DFT results

Calculations on the (10-10) surface of Hf2CO (space group R-3m) (3.7 Å film) with GGA-PBEsol yield a density of states within about 0.2 eV of the Fermi energy of 0.647 states/eV per atom.
Calculations on a neutral silicon antisite on the gold site (Si_Au) in tetragonal strontium gold silicide SrAuSi3 (space group I4mm, No. 107) (25-atom simulation cell) with GGA-PBEsol yield a density of states within about 0.4 eV of the Fermi energy of 0.259 states/eV per atom.